Computed values

When In6AlGaAs2Sb6 (Cm) is calculated with HSE06 (remark: doubtful: it includes the strain energy of another functional's geometry), the mixing enthalpy with respect to R3m In<sub>3</sub>GaAsSb<sub>3</sub> and R3m In<sub>3</sub>AlAsSb<sub>3</sub> is 0.495 meV per atom.